First-principles data

tetragonal ZrSiO4 (I-4m2, #119), (100) facet, 9.3 Å film / PBEsol / E_vac − E_VBM 5.43 eV
tetragonal ordered ThSi0.5Ge0.5O4 (I-4m2, #119), B incorporated on the Ge sublattice (B(Ge)), 1 in 4 / PBEsol / net spin magnetic moment per cell 1 Bohr magnetons / maximum spin magnetic moment on a single atom 0.152 Bohr magnetons
rhombohedral MgCaO2 (R-3m, #166), (10-10) facet, 4.6 Å film / PBE (remark: doubtful: it includes the strain energy of another functional's geometry) / surface energy γ 1.82 J/m2
rhombohedral ordered Mg0.5Zn0.5Ga0.5Al1.5O4 (R3m, #160) / r²SCAN / calculated bandgap energy 4.65 eV